Relaxed structures from a DFT study of SiCl4 adsorbed on Si-terminated Mo3Si(110) precovered with 16.3 O per nm²

They can include metastable forms and reference structures, such as a clean host or a free molecule. Learned potentials proposed many of the starting structures, and made any amorphous part.

A slab (Cl4Mo48O22Si25), relaxed in rev-vdW-DF2 with the first 32 atoms held:
99
Lattice="11.9807 0 0 -3.9936 11.2955 0 0 0 27.5" pbc="T T F"
Si 5.99 0 6
Si 9.984 1.412 6
Si 1.997 2.824 6
Si 5.99 4.236 6
Si -1.997 5.648 6
Si 1.997 7.06 6
Si 5.99 8.472 6
Si -1.997 9.884 6
Mo 0.499 0.706 6.865
Mo 3.494 0.706 6.865
Mo -0.499 3.53 6.865
Mo 8.486 3.53 6.865
Mo 4.493 6.354 6.865
Mo 7.488 6.354 6.865
Mo 0.499 9.178 6.865
Mo 3.494 9.178 6.865
Mo 7.987 0.706 7.729
Mo 5.99 2.118 7.729
Mo 3.994 3.53 7.729
Mo 1.997 4.942 7.729
Mo 0 6.354 7.729
Mo -1.997 7.766 7.729
Mo 7.987 9.178 7.729
Mo 5.99 10.589 7.729
Mo 1.498 2.118 8.594
Mo 10.483 2.118 8.594
Mo 6.489 4.942 8.594
Mo 9.485 4.942 8.594
Mo 2.496 7.766 8.594
Mo 5.491 7.766 8.594
Mo -1.498 10.589 8.594
Mo 1.498 10.589 8.594
Si 4.001 1.387 9.447
Si 3.972 5.62 9.385
Si 7.994 7.035 9.399
Si -3.964 11.245 9.375
Si 8.043 2.827 9.488
Si -0.005 4.31 9.456
Si 0.013 8.53 9.495
Si 3.991 9.917 9.475
Mo 5.492 3.469 10.309
Mo 2.511 3.591 10.331
Mo 1.463 6.361 10.338
Mo 9.484 0.637 10.398
Mo 6.522 0.74 10.417
Mo -1.468 6.379 10.387
Mo -2.528 9.104 10.353
Mo 6.522 9.214 10.366
Mo -0.009 2.166 10.931
Mo 5.959 6.284 11.01
Mo 3.971 7.726 11.034
Mo 1.998 0.753 11.221
Mo 10.07 3.58 11.324
Mo 7.942 4.958 11.338
Mo 2.06 9.2 11.355
Mo -0.004 10.661 11.394
O 10.877 0.742 12
Mo 4.295 2.249 12.048
Mo 3.555 5.022 11.965
Mo 8.273 7.643 11.973
Mo 7.54 2.225 12.135
Mo -0.376 7.845 12.131
Mo 4.582 10.299 12.145
Mo 0.703 4.803 12.152
Mo 7.154 10.026 12.624
O -3.019 11.047 12.834
Si -2.267 9.571 12.902
Si 6.232 0.325 13.103
O 4.609 0.445 13.135
O 2.475 1.655 13.056
O 9.377 2.54 13.062
O 7.26 3.989 13.12
O -1.157 4.462 13.117
Si -1.749 5.971 13.072
O 1.327 8.258 13.133
Si 5.851 4.819 13.212
O 8.604 5.997 13.157
Si 2.65 7.311 13.224
O -0.678 9.681 13.192
O 2.83 10.114 13.244
Si 0.957 2.303 13.339
O 2.191 5.759 13.382
Si 10.322 1.308 13.53
O 4.556 3.811 13.507
Si 5.146 7.405 13.492
O 5.804 8.901 13.551
O 8.499 8.764 13.743
O 1.222 3.793 13.828
O 7.011 1.471 13.931
O -0.945 7.066 13.94
O 5.576 11.233 13.895
O 5.909 6.119 14.241
O -0.265 1.659 14.298
O 3.751 7.595 14.397
Cl 3.797 2.002 16.134
Cl 1.251 10.289 16.146
Cl -2.079 10.552 16.181
Si 3.668 0.094 16.824
Cl 3.675 0.093 18.857

A slab (Cl4Mo48O22Si25), relaxed in rev-vdW-DF2 with the first 32 atoms held:
99
Lattice="11.9807 0 0 -3.9936 11.2955 0 0 0 27.5" pbc="T T F"
Si 5.99 0 6
Si 9.984 1.412 6
Si 1.997 2.824 6
Si 5.99 4.236 6
Si -1.997 5.648 6
Si 1.997 7.06 6
Si 5.99 8.472 6
Si -1.997 9.884 6
Mo 0.499 0.706 6.865
Mo 3.494 0.706 6.865
Mo -0.499 3.53 6.865
Mo 8.486 3.53 6.865
Mo 4.493 6.354 6.865
Mo 7.488 6.354 6.865
Mo 0.499 9.178 6.865
Mo 3.494 9.178 6.865
Mo 7.987 0.706 7.729
Mo 5.99 2.118 7.729
Mo 3.994 3.53 7.729
Mo 1.997 4.942 7.729
Mo 0 6.354 7.729
Mo -1.997 7.766 7.729
Mo 7.987 9.178 7.729
Mo 5.99 10.589 7.729
Mo 1.498 2.118 8.594
Mo 10.483 2.118 8.594
Mo 6.489 4.942 8.594
Mo 9.485 4.942 8.594
Mo 2.496 7.766 8.594
Mo 5.491 7.766 8.594
Mo -1.498 10.589 8.594
Mo 1.498 10.589 8.594
Si -0.025 4.299 9.427
Si 3.978 5.612 9.436
Si 7.991 7.03 9.398
Si -0.028 8.513 9.445
Si 8.002 11.246 9.374
Si 4.019 1.379 9.45
Si 8.044 2.827 9.515
Si 4.018 9.932 9.495
Mo 5.475 3.475 10.34
Mo 2.526 3.578 10.314
Mo 1.47 6.327 10.293
Mo -2.541 9.101 10.341
Mo 6.532 0.741 10.444
Mo -1.469 6.397 10.394
Mo 6.506 9.211 10.386
Mo 9.465 0.635 10.454
Mo 0 2.177 10.914
Mo 5.957 6.292 11.029
Mo 3.976 7.723 11.036
Mo 1.995 9.155 11.071
Mo 2.022 0.713 11.192
Mo 7.952 4.969 11.349
Mo 10.103 3.608 11.389
Mo 0.036 10.633 11.369
O 10.886 0.788 12.02
Mo 0.667 4.871 12.035
Mo 8.265 7.639 11.965
Mo 4.37 2.157 12.053
Mo -0.361 7.915 12.107
Mo 7.565 2.223 12.171
Mo 3.321 4.827 12.184
Mo 4.436 10.215 12.266
Mo 7.081 10.071 12.654
O -3.065 11.047 12.799
Si -2.311 9.579 12.883
O 2.599 1.486 13.047
O 1.395 8.577 13.031
O 4.79 0.319 13.108
O 9.432 2.561 13.12
O 7.304 4.017 13.106
Si -1.699 6.008 13.097
Si 1.18 2.355 13.185
O -1.067 4.511 13.201
Si 5.856 4.803 13.183
O 8.65 6.019 13.172
Si 2.595 7.472 13.191
O -0.729 9.719 13.18
Si 6.405 0.239 13.32
O 1.876 6.026 13.356
O 4.641 3.735 13.544
O 1.807 3.823 13.478
Si 5.108 7.399 13.489
Si 10.489 1.409 13.583
O 5.712 8.933 13.571
O 8.428 8.794 13.714
O -0.899 7.142 13.922
O 3.224 10.256 13.864
O 6.953 1.625 13.961
O 9.906 0.004 14.082
O -0.06 1.927 14.213
O 5.905 6.117 14.206
O 3.71 7.523 14.39
Cl -1.738 9.87 16.264
Cl 8.81 6.859 16.571
Cl 6.957 9.617 16.72
Si 8.759 8.8 17.184
Cl -2.918 8.877 19.194

A slab (Cl4Mo48O22Si25), relaxed in rev-vdW-DF2 with the first 32 atoms held:
99
Lattice="11.9807 0 0 -3.9936 11.2955 0 0 0 27.5" pbc="T T F"
Si 5.99 0 6
Si 9.984 1.412 6
Si 1.997 2.824 6
Si 5.99 4.236 6
Si -1.997 5.648 6
Si 1.997 7.06 6
Si 5.99 8.472 6
Si -1.997 9.884 6
Mo 0.499 0.706 6.865
Mo 3.494 0.706 6.865
Mo -0.499 3.53 6.865
Mo 8.486 3.53 6.865
Mo 4.493 6.354 6.865
Mo 7.488 6.354 6.865
Mo 0.499 9.178 6.865
Mo 3.494 9.178 6.865
Mo 7.987 0.706 7.729
Mo 5.99 2.118 7.729
Mo 3.994 3.53 7.729
Mo 1.997 4.942 7.729
Mo 0 6.354 7.729
Mo -1.997 7.766 7.729
Mo 7.987 9.178 7.729
Mo 5.99 10.589 7.729
Mo 1.498 2.118 8.594
Mo 10.483 2.118 8.594
Mo 6.489 4.942 8.594
Mo 9.485 4.942 8.594
Mo 2.496 7.766 8.594
Mo 5.491 7.766 8.594
Mo -1.498 10.589 8.594
Mo 1.498 10.589 8.594
Si 4.001 1.387 9.447
Si 3.972 5.62 9.385
Si 7.994 7.035 9.399
Si -3.964 11.245 9.375
Si 8.043 2.827 9.488
Si -0.005 4.31 9.456
Si 0.013 8.529 9.495
Si 3.991 9.917 9.475
Mo 5.492 3.469 10.309
Mo 2.511 3.591 10.331
Mo 1.463 6.361 10.339
Mo 9.484 0.637 10.398
Mo 6.522 0.74 10.417
Mo -1.468 6.379 10.387
Mo -2.528 9.104 10.353
Mo 6.522 9.214 10.366
Mo -0.009 2.166 10.931
Mo 5.959 6.284 11.01
Mo 3.971 7.726 11.034
Mo 1.998 0.753 11.221
Mo 10.07 3.58 11.324
Mo 7.942 4.958 11.338
Mo 2.06 9.2 11.355
Mo -0.004 10.661 11.394
O 10.877 0.742 12
Mo 4.295 2.249 12.048
Mo 3.555 5.022 11.965
Mo 8.273 7.643 11.973
Mo 7.54 2.225 12.135
Mo -0.376 7.845 12.131
Mo 4.582 10.299 12.145
Mo 0.703 4.803 12.152
Mo 7.154 10.026 12.624
O -3.019 11.047 12.834
Si -2.267 9.571 12.902
Si 6.232 0.325 13.102
O 4.609 0.445 13.135
O 2.475 1.655 13.056
O 9.377 2.54 13.062
O 7.26 3.989 13.12
O -1.157 4.462 13.117
Si -1.749 5.971 13.072
O 1.327 8.258 13.133
Si 5.851 4.818 13.212
O 8.604 5.997 13.157
Si 2.65 7.311 13.224
O -0.678 9.681 13.192
O 2.83 10.114 13.244
Si 0.957 2.302 13.339
O 2.191 5.759 13.382
Si 10.322 1.308 13.53
O 4.556 3.811 13.507
Si 5.146 7.405 13.492
O 5.804 8.901 13.551
O 8.499 8.764 13.743
O 1.221 3.793 13.828
O 7.011 1.471 13.931
O -0.945 7.066 13.94
O 5.576 11.233 13.895
O 5.909 6.118 14.241
O -0.265 1.659 14.298
O 3.751 7.595 14.397
Cl 3.786 2.002 16.133
Cl 1.253 10.295 16.149
Cl -2.077 10.544 16.182
Si 3.665 0.094 16.825
Cl 3.672 0.096 18.858

A slab (Cl4Mo48O22Si25), relaxed in rev-vdW-DF2 with the first 32 atoms held:
99
Lattice="11.9807 0 0 -3.9936 11.2955 0 0 0 27.5" pbc="T T F"
Si 5.99 0 6
Si 9.984 1.412 6
Si 1.997 2.824 6
Si 5.99 4.236 6
Si -1.997 5.648 6
Si 1.997 7.06 6
Si 5.99 8.472 6
Si -1.997 9.884 6
Mo 0.499 0.706 6.865
Mo 3.494 0.706 6.865
Mo -0.499 3.53 6.865
Mo 8.486 3.53 6.865
Mo 4.493 6.354 6.865
Mo 7.488 6.354 6.865
Mo 0.499 9.178 6.865
Mo 3.494 9.178 6.865
Mo 7.987 0.706 7.729
Mo 5.99 2.118 7.729
Mo 3.994 3.53 7.729
Mo 1.997 4.942 7.729
Mo 0 6.354 7.729
Mo -1.997 7.766 7.729
Mo 7.987 9.178 7.729
Mo 5.99 10.589 7.729
Mo 1.498 2.118 8.594
Mo 10.483 2.118 8.594
Mo 6.489 4.942 8.594
Mo 9.485 4.942 8.594
Mo 2.496 7.766 8.594
Mo 5.491 7.766 8.594
Mo -1.498 10.589 8.594
Mo 1.498 10.589 8.594
Si -0.025 4.299 9.427
Si 3.978 5.612 9.436
Si 7.99 7.03 9.398
Si -0.028 8.513 9.445
Si 8.002 11.246 9.374
Si 4.019 1.379 9.45
Si 8.044 2.827 9.515
Si 4.018 9.932 9.494
Mo 5.475 3.475 10.34
Mo 2.526 3.578 10.314
Mo 1.47 6.327 10.293
Mo -2.541 9.101 10.341
Mo 6.531 0.741 10.444
Mo -1.469 6.396 10.394
Mo 6.506 9.211 10.386
Mo 9.465 0.634 10.455
Mo 0 2.176 10.915
Mo 5.957 6.292 11.029
Mo 3.976 7.723 11.036
Mo 1.995 9.155 11.07
Mo 2.022 0.713 11.192
Mo 7.952 4.968 11.349
Mo 10.103 3.607 11.389
Mo 0.035 10.632 11.37
O 10.885 0.788 12.02
Mo 0.666 4.871 12.035
Mo 8.265 7.638 11.965
Mo 4.37 2.157 12.053
Mo -0.361 7.915 12.107
Mo 7.565 2.223 12.171
Mo 3.321 4.827 12.183
Mo 4.435 10.215 12.266
Mo 7.081 10.072 12.655
O -3.065 11.048 12.8
Si -2.311 9.579 12.882
O 2.599 1.486 13.047
O 1.395 8.577 13.031
O 4.79 0.319 13.108
O 9.432 2.56 13.12
O 7.304 4.017 13.106
Si -1.699 6.008 13.097
Si 1.18 2.355 13.185
O -1.067 4.511 13.201
Si 5.856 4.803 13.182
O 8.65 6.019 13.171
Si 2.594 7.472 13.191
O -0.73 9.719 13.181
Si 6.404 0.239 13.32
O 1.876 6.026 13.356
O 4.641 3.735 13.543
O 1.808 3.823 13.477
Si 5.108 7.398 13.489
Si 10.489 1.409 13.584
O 5.711 8.933 13.571
O 8.428 8.794 13.714
O -0.898 7.14 13.922
O 3.225 10.256 13.864
O 6.952 1.625 13.961
O 9.909 0.003 14.085
O -0.059 1.927 14.213
O 5.904 6.116 14.206
O 3.71 7.523 14.39
Cl -1.731 9.784 16.296
Cl 8.774 6.789 16.548
Cl 6.957 9.568 16.719
Si 8.744 8.722 17.187
Cl -2.953 8.766 19.201

A slab (Cl4Mo48O22Si25), relaxed in rev-vdW-DF2 with the first 32 atoms held:
99
Lattice="11.9807 0 0 -3.9936 11.2955 0 0 0 27.5" pbc="T T F"
Si 5.99 0 6
Si 9.984 1.412 6
Si 1.997 2.824 6
Si 5.99 4.236 6
Si -1.997 5.648 6
Si 1.997 7.06 6
Si 5.99 8.472 6
Si -1.997 9.884 6
Mo 0.499 0.706 6.865
Mo 3.494 0.706 6.865
Mo -0.499 3.53 6.865
Mo 8.486 3.53 6.865
Mo 4.493 6.354 6.865
Mo 7.488 6.354 6.865
Mo 0.499 9.178 6.865
Mo 3.494 9.178 6.865
Mo 7.987 0.706 7.729
Mo 5.99 2.118 7.729
Mo 3.994 3.53 7.729
Mo 1.997 4.942 7.729
Mo 0 6.354 7.729
Mo -1.997 7.766 7.729
Mo 7.987 9.178 7.729
Mo 5.99 10.59 7.729
Mo 1.498 2.118 8.594
Mo 10.483 2.118 8.594
Mo 6.49 4.942 8.594
Mo 9.485 4.942 8.594
Mo 2.496 7.766 8.594
Mo 5.491 7.766 8.594
Mo -1.498 10.59 8.594
Mo 1.498 10.59 8.594
Si 4.008 1.366 9.439
Si -0.037 4.288 9.432
Si 3.99 5.611 9.417
Si -0.039 8.517 9.447
Si 7.991 11.238 9.381
Si 8.033 2.81 9.492
Si 7.972 7.019 9.453
Si 4.009 9.94 9.456
Mo 5.462 3.466 10.306
Mo 2.522 3.585 10.303
Mo 1.467 6.32 10.282
Mo 6.53 0.743 10.439
Mo -1.466 6.409 10.39
Mo -2.571 9.107 10.354
Mo 6.494 9.237 10.4
Mo 9.462 0.649 10.476
Mo 0.031 2.156 10.912
Mo 3.963 7.714 10.985
Mo 5.947 6.283 11.105
Mo 1.977 9.164 11.06
Mo 2.005 0.696 11.165
Mo 8.101 4.929 11.334
Mo 10.086 3.591 11.39
Mo 0.031 10.608 11.359
Mo 0.686 4.864 12.028
O 10.88 0.827 12.068
Mo 4.345 2.113 12.059
Mo 8.202 7.642 12.072
Mo -0.345 7.919 12.128
Mo 7.607 2.239 12.192
Mo 3.299 4.822 12.208
Mo 4.343 10.217 12.167
Si 5.791 4.228 12.669
Mo 7.057 10.164 12.708
O -3.062 11.05 12.78
Si -2.344 9.566 12.923
O 2.614 1.455 13.017
O 1.452 8.555 13.043
O 4.788 0.294 13.114
Si -1.627 6 13.11
O 6.439 6.803 13.141
Si 1.233 2.376 13.152
O 9.455 2.535 13.175
O 7.339 4.063 13.152
O -1.034 4.485 13.189
O 8.735 5.971 13.164
Si 2.631 7.414 13.174
O -0.754 9.705 13.189
Si 6.399 0.27 13.331
Si 5.068 7.704 13.259
O 1.855 6.015 13.4
O 1.875 3.827 13.459
O 4.573 3.677 13.624
O 5.58 9.21 13.616
Si 10.582 1.469 13.672
O 8.385 8.856 13.799
O 3.262 10.293 13.831
O 6.974 1.635 13.984
O -0.859 7.137 13.953
O 0.033 2.052 14.228
O 10.236 0.065 14.315
O 3.849 7.379 14.329
Cl 3.769 1.922 16.166
Cl 0.998 10.125 16.23
Cl -2.305 10.622 16.17
Si 3.477 0.034 16.864
Cl 3.427 0.049 18.896

A slab (Mo48O22Si24), relaxed in rev-vdW-DF2 with the first 32 atoms held:
94
Lattice="11.9807 0 0 -3.9936 11.2955 0 0 0 27.5" pbc="T T F"
Si 5.99 0 6
Si 9.984 1.412 6
Si 1.997 2.824 6
Si 5.99 4.236 6
Si -1.997 5.648 6
Si 1.997 7.06 6
Si 5.99 8.472 6
Si -1.997 9.884 6
Mo 0.499 0.706 6.865
Mo 3.494 0.706 6.865
Mo -0.499 3.53 6.865
Mo 8.486 3.53 6.865
Mo 4.493 6.354 6.865
Mo 7.488 6.354 6.865
Mo 0.499 9.178 6.865
Mo 3.494 9.178 6.865
Mo 7.987 0.706 7.729
Mo 5.99 2.118 7.729
Mo 3.994 3.53 7.729
Mo 1.997 4.942 7.729
Mo 0 6.354 7.729
Mo -1.997 7.766 7.729
Mo 7.987 9.178 7.729
Mo 5.99 10.589 7.729
Mo 1.498 2.118 8.594
Mo 10.483 2.118 8.594
Mo 6.489 4.942 8.594
Mo 9.485 4.942 8.594
Mo 2.496 7.766 8.594
Mo 5.491 7.766 8.594
Mo -1.498 10.589 8.594
Mo 1.498 10.589 8.594
Si -0.026 4.298 9.427
Si 3.978 5.612 9.435
Si 7.991 7.029 9.399
Si -0.028 8.513 9.446
Si 8.001 11.245 9.375
Si 4.02 1.378 9.451
Si 8.044 2.827 9.515
Si 4.018 9.931 9.493
Mo 5.476 3.475 10.34
Mo 2.526 3.578 10.313
Mo 1.469 6.327 10.293
Mo -2.541 9.1 10.34
Mo 6.532 0.741 10.444
Mo -1.47 6.397 10.396
Mo 6.507 9.211 10.387
Mo 9.464 0.633 10.456
Mo -0.001 2.175 10.914
Mo 5.958 6.293 11.029
Mo 3.977 7.723 11.035
Mo 1.994 9.155 11.069
Mo 2.022 0.714 11.189
Mo 10.101 3.606 11.39
Mo 7.953 4.969 11.35
Mo 0.035 10.63 11.373
O 10.882 0.789 12.023
Mo 0.666 4.871 12.033
Mo 8.264 7.641 11.97
Mo 4.372 2.157 12.052
Mo -0.363 7.915 12.111
Mo 7.567 2.223 12.171
Mo 3.321 4.828 12.182
Mo 4.431 10.207 12.262
Mo 7.08 10.076 12.66
O -3.067 11.054 12.795
Si -2.313 9.585 12.867
O 2.602 1.488 13.043
O 1.394 8.58 13.031
O 4.79 0.317 13.107
O 9.433 2.556 13.124
O 7.304 4.017 13.105
Si -1.701 6.007 13.096
Si 1.185 2.36 13.181
O -1.068 4.509 13.198
Si 5.856 4.802 13.181
O 8.649 6.021 13.176
Si 2.592 7.473 13.189
O -0.738 9.717 13.192
Si 6.405 0.238 13.319
O 1.873 6.028 13.353
O 4.641 3.734 13.542
O 1.814 3.826 13.474
Si 5.107 7.4 13.487
Si 10.496 1.41 13.591
O 5.713 8.933 13.575
O 8.437 8.805 13.718
O -0.9 7.137 13.924
O 3.23 10.256 13.861
O 6.954 1.623 13.959
O 9.94 0.001 14.106
O -0.052 1.939 14.211
O 5.903 6.116 14.202
O 3.709 7.522 14.386
